Simulation summary

diamond-cubic germanium in Fd-3m, neutral lattice vacancy, 32 atoms per supercell by LDA => D(E) averaged from about 0.4 eV below to about 0.4 eV above EF 0.212 states/eV per atom
gamma-brass Cu₅Zn₈ by PBE (remark: doubtful: the average over energy may be far from the value at the Fermi level itself, and can even change the other way) => D(E) averaged from about 0.4 eV below to about 0.4 eV above EF 0.205 states/eV per atom
SnGe5Si2 in P3m1, neutral Sn vacancy, 32-atom cell by LAK => D(E) averaged from about 0.4 eV below to about 0.4 eV above EF 0.220 states/eV per atom
CoNi₂PtSi₄ in P2₁/m by r²SCAN => D(E) averaged from about 0.4 eV below to about 0.4 eV above EF 0.269 states/eV per atom
AsGaInSb in R3m by LDA => D(E) averaged from about 0.4 eV below to about 0.4 eV above EF 0.128 states/eV per atom
N₇V₂W₅ in Amm2, C at the N position (site 7 of 7), doped with 7.14% carbon by r²SCAN+SOC => D(E) averaged from about 0.4 eV below to about 0.4 eV above EF 0.462 states/eV per atom
B₈CrFe in P2/m by PBE => D(E) averaged from about 0.4 eV below to about 0.4 eV above EF 0.256 states/eV per atom, enthalpy of mixing ΔH_mix from the Pnnm end members FeB₄ and CrB₄ -5.519 meV/atom
Co₃Ge₂Ni in Pm by SCAN => D(E) averaged from about 0.4 eV below to about 0.4 eV above EF 0.556 states/eV per atom, electron spin polarization in an energy window around EF -20.38 %, highest spin magnetic moment among all atomic sites 1.274 Bohr magnetons
Hf2ZrTiN4 in Pmmm by PBE => D(E) averaged from about 0.4 eV below to about 0.4 eV above EF 0.354 states/eV per atom
delta-MoN in P63mc, neutral O interstitial, 32-atom cell by SCAN => D(E) averaged from about 0.4 eV below to about 0.4 eV above EF 0.392 states/eV per atom
S₂Se₂SnZr in Pm by LDA (remark: doubtful) => D(E) averaged from about 0.4 eV below to about 0.4 eV above EF 0.198 states/eV per atom
Hf2Ti2CN3 in R-3m by PBE => D(E) averaged from about 0.4 eV below to about 0.4 eV above EF 0.314 states/eV per atom
MoNbS₄, sheet by PBEsol (remark: doubtful) => D(E) averaged from about 0.4 eV below to about 0.4 eV above EF 0.463 states/eV per atom
C₅Ta₄Zr in R-3m, Mo at the Zr position, on 1 of 4 sublattice sites by PBEsol (remark: doubtful) => D(E) averaged from about 0.4 eV below to about 0.4 eV above EF 0.300 states/eV per atom
CuFeMn₆ in Pm-3, Hf at the Mn position, doped with 16.7% hafnium by PBEsol => D(E) averaged from about 0.4 eV below to about 0.4 eV above EF 1.398 states/eV per atom, electron spin polarization in an energy window around EF 2.49 %, net μ_spin per cell 3.806 Bohr magnetons, highest spin magnetic moment among all atomic sites 1.206 Bohr magnetons
Al₃CoCuIr in P4mm, neutral missing Cu atom, 24 atoms per supercell by LAK => D(E) averaged from about 0.4 eV below to about 0.4 eV above EF 0.260 states/eV per atom, electron spin polarization in an energy window around EF -8.96 %, highest spin magnetic moment among all atomic sites 1.016 Bohr magnetons
C₂NbTa in P3m1, Pb at the Ta position, on 1 of 9 sublattice sites by PW91 => D(E) averaged from about 0.4 eV below to about 0.4 eV above EF 0.568 states/eV per atom
Bi₂Se in P-3m1 by r²SCAN => D(E) averaged from about 0.4 eV below to about 0.4 eV above EF 0.561 states/eV per atom
Ga₃Li in Pm-3m, Hf at the Li position, on 1 of 8 sublattice sites by r²SCAN => D(E) averaged from about 0.4 eV below to about 0.4 eV above EF 0.325 states/eV per atom
Ag₂CMg₂O in R3m, at a (0001) biaxial strain of -0.8%, indices referred to the ordered structure's axes by PBEsol => D(E) averaged from about 0.4 eV below to about 0.4 eV above EF 0.295 states/eV per atom
TiPtCuAl3 in Amm2, Zn substituting for Cu, 16.7% Zn by rev-vdW-DF2 => D(E) averaged from about 0.4 eV below to about 0.4 eV above EF 0.480 states/eV per atom
MoS₄Zr in P-6m2, (0001) biaxial strain, ε∥ = -1.6% by GFN1-xTB (tight binding) => D(E) averaged from about 0.4 eV below to about 0.4 eV above EF 0.199 states/eV per atom
As₂Ga₃N in P3m1, Se at the As position (site 1 of 2), on 1 of 8 sublattice sites by LDA => D(E) averaged from about 0.4 eV below to about 0.4 eV above EF 0.101 states/eV per atom
AgTeSe2 in I4/mmm by PBEsol (remark: doubtful) => D(E) averaged from about 0.4 eV below to about 0.4 eV above EF 0.462 states/eV per atom
Hf₅N₆Zr in C2/m by WC => D(E) averaged from about 0.4 eV below to about 0.4 eV above EF 0.297 states/eV per atom
GeNbSb in P4/nmm, Pb at the Sb position, on 1 of 8 sublattice sites by PBE => D(E) averaged from about 0.4 eV below to about 0.4 eV above EF 0.269 states/eV per atom
Mo3Al2C in P4132, N substituting for C, 1 in 4 by PBE => D(E) averaged from about 0.4 eV below to about 0.4 eV above EF 0.687 states/eV per atom
WCu5 in P6322 by PBE => D(E) averaged from about 0.4 eV below to about 0.4 eV above EF 0.692 states/eV per atom, Voigt–Reuss–Hill shear modulus 46.24 GPa, modulus of elasticity (Hill average) 127.0 GPa, elastic constant C11 254.5 GPa, elastic constant C12 150.3 GPa, elastic constant C13 107.7 GPa
CsCl-type nickel monoaluminide by vdW-DF => D(E) averaged from about 0.4 eV below to about 0.4 eV above EF 0.468 states/eV per atom
AsBPTl in R3m, Ge at the As position, doped with 14.3% germanium by PBE => D(E) averaged from about 0.4 eV below to about 0.4 eV above EF 0.169 states/eV per atom
C₂ScTa in R-3m, W at the Ta position, on 1 of 7 sublattice sites by r²SCAN => D(E) averaged from about 0.4 eV below to about 0.4 eV above EF 0.148 states/eV per atom
As₂Cu₂Mg₃Te in P4/mmm, neutral Cu interstitial, 32 atoms per supercell by PBEsol => D(E) averaged from about 0.4 eV below to about 0.4 eV above EF 0.206 states/eV per atom